With DFT-r2SCAN, we obtain for gamma-Sb2O3 a shortest Sb–O bond length of 1.97 Å. With DFT-r2SCAN, we obtain for Sr3Ni6Sb4P2 (Immm, #71) a shortest Ni–P bond length of 2.14 Å, a shortest Ni–Sb bond length of 2.49 Å and a shortest Sr–Ni bond length of 3.13 Å. With r²SCAN+U, we obtain for Mn3V(PO4)6 (R3, #146) a shortest P–O bond length of 1.52 Å, a shortest V–O bond length of 1.83 Å and a shortest Mn–O bond length of 1.86 Å. With DFT-r2SCAN, we obtain for NaPdH2 (P4/mmm, #123) a shortest Pd–H bond length of 1.77 Å and a shortest Na–H bond length of 2.47 Å. Calculations on HfZrCSe (P63mc, #186) with DFT-r2SCAN yield a shortest Hf–C bond length of 2.30 Å, a shortest Zr–C bond length of 2.35 Å and a shortest Hf–Se bond length of 2.76 Å. With DFT-r2SCAN, we obtain for FrP2IO8 (C2/m, #12) a shortest P–O bond length of 1.48 Å, a shortest I–O bond length of 2.06 Å and a shortest Fr–O bond length of 3.22 Å. Calculations on K4AuO4 (I4/m, #87) with DFT-r2SCAN yield a shortest Au–O bond length of 1.98 Å and a shortest K–O bond length of 2.55 Å. Calculations on Ba2RuF8 (C2/m, #12) with DFT-r2SCAN yield a shortest Ru–F bond length of 1.87 Å and a shortest Ba–F bond length of 2.56 Å. Calculations on Rb2AgCmBr6 (Fm-3m, #225) with r²SCAN+rVV10 yield a shortest Ag–Br bond length of 2.79 Å, a nearest-neighbour distance d(Cm–Br) of 2.82 Å and a shortest Rb–Br bond length of 3.96 Å. With r²SCAN+U, we obtain for Ho2Cu2O5 (Pna21, #33) a shortest Cu–O bond length of 1.93 Å and a shortest Ho–O bond length of 2.20 Å. With DFT-r2SCAN, we obtain for CaCo2B2 (I4/mmm, #139) a shortest Co–B bond length of 1.95 Å and a shortest Ca–B bond length of 3.01 Å. With DFT-r2SCAN, we obtain for Nb4GaGeC2 (P-6m2, #187) a shortest Nb–C bond length of 2.19 Å, a shortest Nb–Ge bond length of 2.72 Å and a shortest Nb–Ga bond length of 2.81 Å. With DFT-r2SCAN, we obtain for La2C2Bi (C2/c, #15) a distance between nearest carbon atoms of 1.29 Å, a shortest La–C bond length of 2.62 Å and a shortest La–Bi bond length of 3.28 Å. With DFT-r2SCAN, we obtain for LaCuGa11 (C2/m, #12) a shortest Cu–Ga bond length of 2.62 Å, a distance between nearest gallium atoms of 2.62 Å and a shortest La–Ga bond length of 3.32 Å. Calculations on Cu2FeCrO4 (P-3m1, #164) with r²SCAN+U yield a shortest Cu–O bond length of 1.83 Å, a shortest Cr–O bond length of 2.00 Å and a shortest Fe–O bond length of 2.03 Å. With r²SCAN+U, we obtain for Sr3FeTa2O9 (C2/m, #12) a shortest Ta–O bond length of 1.91 Å, a shortest Fe–O bond length of 2.07 Å and a shortest Sr–O bond length of 2.78 Å. With DFT-r2SCAN, we obtain for Ta2Co2RuIrZn2 (P-4m2, #115) a shortest Co–Zn bond length of 2.62 Å, a shortest Ru–Zn bond length of 2.62 Å, a shortest Ta–Co bond length of 2.62 Å and a shortest Ta–Ir bond length of 2.63 Å. With r²SCAN+rVV10, we obtain for La6Ge2Se3S (C2/m, #12) a shortest La–Ge bond length of 2.96 Å, a shortest La–S bond length of 3.02 Å and a shortest La–Se bond length of 3.10 Å. With r²SCAN+rVV10, we obtain for Ag4Ge2Te5 (R-3m) a shortest Ag–Te bond length of 2.70 Å and a shortest Ge–Te bond length of 2.96 Å. With r²SCAN+rVV10, we obtain for C14H14CoN2O4 (P-1) a shortest H–C bond length of 1.08 Å, a shortest C–O bond length of 1.26 Å, a shortest N–C bond length of 1.34 Å, a distance between nearest carbon atoms of 1.38 Å and a shortest Co–O bond length of 2.00 Å. With DFT-r2SCAN, we obtain for Sr3CaZn (C2/m, #12) a distance between nearest zinc atoms of 2.54 Å, a shortest Sr–Zn bond length of 3.25 Å, a distance between nearest calcium atoms of 3.95 Å and a shortest Sr–Ca bond length of 4.05 Å. Calculations on CaBiIn2O6 (R3) with DFT-r2SCAN yield a shortest In–O bond length of 2.13 Å, a shortest Bi–O bond length of 2.26 Å and a shortest Ca–O bond length of 2.32 Å. Calculations on ZrRh6Zn5 (Cmmm) with DFT-r2SCAN yield a shortest Rh–Zn bond length of 2.57 Å and a shortest Zr–Rh bond length of 2.67 Å. With DFT-r2SCAN, we obtain for Ni5Pt7 (Pmmm) a distance between nearest nickel atoms of 2.38 Å, a shortest Ni–Pt bond length of 2.59 Å and a distance between nearest platinum atoms of 2.63 Å.